Simulation summary

bare monoclinic HfO2(-111), C atom (bonded to 2 H, C and Ga, and to Hf of the surface) of intact adsorbed GaEt3, coverage 0.76 per nm² by r2SCAN ΔSCF on r2SCAN+rVV10 geometries (remark: its lab check passed, but had no case like this) => carbon 1s ionisation energy referred to the adsorbate-free surface's vacuum level after calibration against a single measured line 288.74 eV
SiO$_{2}$ (nitrided) on SiC (4H polytype, (11$\bar{2}$0) plane), O atom (bonded to 2 Si at 1.62 to 1.63 Å with an angle of 125°; 6.1 Å into the amorphous SiO2 from the interface) in a stack by PBEsol ΔSCF on HSE06 geometries (remark: atoms' shifts narrowly missed their lab check; one small model of the interface) => core-level shift (CLS) of O 1s from its mean binding energy at interior sites of the amorphous SiO$_{2}$ -0.14 eV, O 1s BE shift due to initial-state effects, relative to the average BE inside the a-SiO$_{2}$ layer -0.14 eV, final-state contribution to the O 1s core-level shift relative to the mean line inside the amorphous SiO$_{2}$ 0.00 eV
gas-phase reaction Mn(EtCp)2 → Mn(EtCp) + EtCp by r2SCAN-D4//PBE0-D3(BJ) (remark: not checked against measurements; the functionals disagree widely; a ground state's spin is unsure) => bond dissociation enthalpy at 298 K 290.9 kJ/mol
second transition state in the aqueous cleavage of the Si-O bond of Si(OH)3-OAl(OH)2(H2O) (a cluster model of a silicate of Al) by F⁻, 3 further explicit waters, etchant at 1 mol/L, associative path; at this point: Si-O breaks by ωB97M-V/SMD//B3LYP-D4 => Si–O(leaving group) Wiberg bond index 0.22, net atomic charge of the silicon centre from intrinsic atomic orbitals 1.94 e, IAO charge on the leaving O -0.92 e
gaseous B(SiCl3)Cl, name: chloro(trichlorosilyl)boron by ωB97M-V//ωB97X-D3(BJ) (remark: not checked against measurements; a ground state's spin is unsure) => electron affinity (adiabatic) 1.77 eV
F_O defect in amorphous Ga$_{2}$O$_{3}$, at an O site originally bonded to Ga at 1.84 Å, Ga at 1.84 Å, Ga at 1.91 Å, Fermi level at the conduction band minimum, against ½F2 and ½O2 by HISS (remark: a learned potential made the glass; not checked against measurements; one site in one model; may include the glass's own relaxation; the ion has left its site, so it's more like an interstitial near a neutral vacancy) => E^f (q = -1) 0.20 eV
InGaZnO$_{4}$ in the amorphous state, Ga atom (bonded to 4 O; 3.43 Å from the defect) at an O vacancy (charge 0; the missing O was bonded to 1 In, 1 Ga and 2 Zn; nearest metals Ga at 1.7 Å, Zn at 1.8 Å, Zn at 2.3 Å, In at 2.4 Å and Zn at 3.2 Å) by r²SCAN (remark: such values missed their lab check; a learned potential made the glass) => ⁷¹Ga NMR quadrupolar coupling parameter C_Q 7.3 MHz, η$_{Q}$ 0.42
wurtzite ZnO (P63mc), Mg on Zn's site next to Sn on Zn's site, charge +2, atom: Sn with 4 O at 1.97 to 1.99 Å, part of the defect by HSE06 ΔSCF on r2SCAN geometries (remark: such values missed their lab check, which had only other elements) => Sn 3d BE shift referenced to the tin-on-zinc defect with charge +2 0.00 eV